Computed values

Q: What does LDA give for orthorhombic Ru3Pt (Pmm2)?
A: The density of states within about 0.2 eV of the Fermi level is 1.005 states/eV per atom and the mean Fermi velocity is 4.060 10⁵ m/s.

Q: What does r2SCAN give for orthorhombic Au3Cu3Sn2 (Amm2)?
A: The density of states within about 0.2 eV of the Fermi level is 0.259 states/eV per atom.

Q: What does PBEsol give for tetragonal RuNbO4 (I-4m2)?
A: The density of states within about 0.2 eV of the Fermi level is 0.585 states/eV per atom.

Task: estimate the WC result for TiCoCu2 (Pmmm) (+1.5% uniaxial strain along [100]).
Answer: density of states within about 0.2 eV of the Fermi level 0.665 states/eV per atom, mean Fermi velocity 2.994 10⁵ m/s, spin polarisation near the Fermi level -21.70 % and largest spin moment on one atom 0.550 μB

Task: estimate the r²SCAN+rVV10 result for La2PtSiO6 (R-3).
Answer: density of states within about 0.2 eV of the Fermi level 0.756 states/eV per atom

Q: What does GFN1-xTB (tight binding) give for a nanosheet of NbWS4 (uniaxially strained in-plane by +1%, normal to a shortest lattice vector)?
A: The density of states within about 0.2 eV of the Fermi level is 0.800 states/eV per atom, the energy relative to the unstrained cell is 0.831 meV/atom and the uniaxial stress, positive in tension is 0.715 N/m.

Task: estimate the PW91 result for FeCo2Pd (P4mm) (+2.4% biaxial strain in the (110) plane).
Answer: density of states within about 0.2 eV of the Fermi level 0.852 states/eV per atom, mean Fermi velocity 3.398 10⁵ m/s, spin polarisation near the Fermi level -63.29 % and largest spin moment on one atom 2.857 μB

Task: estimate the PBE result for Ti2Rh3Co3 (P-4m2) (+1% biaxial strain in the (001) plane).
Answer: density of states within about 0.2 eV of the Fermi level 1.220 states/eV per atom, spin polarisation near the Fermi level -23.08 %, largest spin moment on one atom 0.872 μB, energy relative to the unstrained cell 1.818 meV/atom and mean in-plane stress, positive in tension 2.428 GPa

Task: estimate the PBE+rVV10L result for AlWRu (I4mm) (at 16 GPa).
Answer: density of states within about 0.2 eV of the Fermi level 0.427 states/eV per atom and mean Fermi velocity 5.070 10⁵ m/s

Task: estimate the PBEsol result for tetragonal ScTiN2 (P4/mmm) (at a pressure of 10 GPa).
Answer: density of states within about 0.2 eV of the Fermi level 0.273 states/eV per atom and mean Fermi velocity 6.885 10⁵ m/s

Q: What does WC give for FeNi3Si2 (P-3m1)?
A: The density of states within about 0.2 eV of the Fermi level is 0.581 states/eV per atom, the spin polarisation near the Fermi level is -8.49 % and the largest spin moment on one atom is 0.985 μB.

Q: What does PBEsol give for hexagonal Co2OS (P-6m2) (remark: doubtful)?
A: The density of states within about 0.2 eV of the Fermi level is 0.616 states/eV per atom.

Task: estimate the PBEsol result for tetragonal Cu (I4/mmm).
Answer: density of states within about 0.2 eV of the Fermi level 0.307 states/eV per atom and mean Fermi velocity 10.84 10⁵ m/s

Q: What does PBEsol give for monoclinic Pd3Ni5 (P2/m) ([100], [010] shear strain component = +1.5%)?
A: The density of states within about 0.2 eV of the Fermi level is 1.601 states/eV per atom, the spin polarisation near the Fermi level is -75.59 %, the largest spin moment on one atom is 0.772 μB, the energy relative to the unstrained cell is 0.902 meV/atom and the shear stress is 1.583 GPa.

Q: What does PBEsol give for AgGaSeTe (P3m1) (-2.4% uniaxial strain along [0001], other dimensions held)?
A: The density of states within about 0.2 eV of the Fermi level is 0.351 states/eV per atom, the mean Fermi velocity is 6.583 10⁵ m/s and the uniaxial stress, positive in tension is -2.920 GPa.

Task: estimate the PBE result for tetragonal MnFe (P4/mmm) (-1.5% equibiaxial strain in (100)) (remark: doubtful).
Answer: density of states within about 0.2 eV of the Fermi level 1.529 states/eV per atom, mean Fermi velocity 3.121 10⁵ m/s, energy relative to the unstrained cell 9.098 meV/atom and mean in-plane stress, positive in tension -9.699 GPa

Task: estimate the r2SCAN result for orthorhombic Co7Ni (Pmm2) (+1.5% equibiaxial strain in (001)).
Answer: density of states within about 0.2 eV of the Fermi level 0.808 states/eV per atom, spin polarisation near the Fermi level -70.59 %, largest spin moment on one atom 1.857 μB, energy relative to the unstrained cell 4.744 meV/atom and mean in-plane stress, positive in tension 4.537 GPa

Q: What does vdW-DF-cx give for tetragonal Pt3Ni3Sn2 (P-4m2) (ε_[110] = -1.6%, uniaxial) (remark: doubtful)?
A: The density of states within about 0.2 eV of the Fermi level is 0.393 states/eV per atom.

Q: What does r2SCAN give for beta-SrSi2 (I41/amd)?
A: The density of states within about 0.2 eV of the Fermi level is 0.284 states/eV per atom.

Q: What does PBEsol give for tetragonal Ca2CeWS6 (P4/mmm) (remark: doubtful)?
A: The density of states within about 0.2 eV of the Fermi level is 0.494 states/eV per atom and the largest spin moment on one atom is 0.510 μB.

Task: estimate the vdW-DF-cx result for cubic AuCd3 (Pm-3m) ((001) biaxial strain, ε∥ = +1.6%, ε⊥ = 0).
Answer: density of states within about 0.2 eV of the Fermi level 0.303 states/eV per atom

Task: estimate the LDA (VWN) result for CuZr (Pm-3m) (+3% biaxial strain in the (111) plane).
Answer: density of states within about 0.2 eV of the Fermi level 1.446 states/eV per atom, mean Fermi velocity 2.811 10⁵ m/s and largest spin moment on one atom 0.000 μB

Experimentally, MgY (Pm-3m) has a shear modulus of 26.8 GPa (Voigt average from measured stiffnesses), a C11 of 53.3 GPa and a C12 of 36.4 GPa.
Q: What does LDA give for B2 MgY (Pm-3m)?
A: The density of states within about 0.2 eV of the Fermi level is 1.220 states/eV per atom, the mean Fermi velocity is 2.949 10⁵ m/s, the shear modulus (Hill average) is 24.90 GPa, the Young's modulus (Hill average) is 63.43 GPa, the elastic constant C11 is 60.15 GPa and the elastic constant C12 is 40.03 GPa.

Task: estimate the r2SCAN result for rhombohedral Cr2AlNbSe6 (R3) (+0.75% equibiaxial strain in (0001)).
Answer: density of states within about 0.2 eV of the Fermi level 0.249 states/eV per atom, spin polarisation near the Fermi level -96.35 % and largest spin moment on one atom 2.913 μB

Q: What does r2SCAN give for monoclinic TiTaMo4 (P2/m) (-1.5% equibiaxial strain in (001))?
A: The density of states within about 0.2 eV of the Fermi level is 0.794 states/eV per atom, the energy relative to the unstrained cell is 7.571 meV/atom and the mean in-plane stress, positive in tension is -4.824 GPa.

Q: What does WC give for orthorhombic PtNiGeSi (Pmn21)?
A: The density of states within about 0.2 eV of the Fermi level is 0.261 states/eV per atom.

Q: What does LDA give for hexagonal VSeTe (P-6m2) ((0001) biaxial strain, ε∥ = -3.6%, ε⊥ = 0)?
A: The density of states within about 0.2 eV of the Fermi level is 1.008 states/eV per atom, the spin polarisation near the Fermi level is -6.85 % and the largest spin moment on one atom is 0.547 μB.

Task: estimate the r2SCAN result for trigonal BTaC2 (P3m1).
Answer: density of states within about 0.2 eV of the Fermi level 0.424 states/eV per atom

Q: What does WC give for orthorhombic SrCaCo2O5 (Pmmm)?
A: The density of states within about 0.2 eV of the Fermi level is 0.635 states/eV per atom, the spin polarisation near the Fermi level is -84.90 % and the largest spin moment on one atom is 2.075 μB.

Task: estimate the PBE result for cubic Hf3InN4 (Pm-3m).
Answer: density of states within about 0.2 eV of the Fermi level 0.278 states/eV per atom, shear modulus (Hill average) 108.5 GPa, Young's modulus (Hill average) 279.9 GPa, elastic constant C11 428.8 GPa, elastic constant C12 118.3 GPa and elastic constant C44 85.11 GPa

Task: estimate the PBE result for tetragonal TiCoIrAl (P4mm) (cell parameters taken from TiCoNiAl).
Answer: density of states within about 0.2 eV of the Fermi level 0.628 states/eV per atom, mean Fermi velocity 2.581 10⁵ m/s, Drude plasma energy (mean over directions) 3.057 eV, Drude plasma energy (in the basal plane) 3.536 eV, Drude plasma energy (along c) 1.739 eV and resistivity times mean free path, ρλ (mean over directions) 16.61 10⁻¹⁶ Ω m²

Q: What does PBE give for rhombohedral ZrTaC2 (R3m)?
A: The density of states within about 0.2 eV of the Fermi level is 0.384 states/eV per atom and the mean Fermi velocity is 4.725 10⁵ m/s.